DFT results

1. alpha-alumina, complex formed by substitutional Si on the Al site and interstitial O, charge 0, spin 1/2, about C1 symmetry, nucleus: Al with 6 O at 1.83 to 2.03 Å, 1.85 Å from the atom with the most spin: HSE06 hybrid DFT (remark: this charge is never the stable one; the isotropic part lacks core polarization) isotropic hyperfine parameter a for ²⁷Al -13.3 MHz, ²⁷Al anisotropic hyperfine constant b (A∥ = a + 2b) 0.78 MHz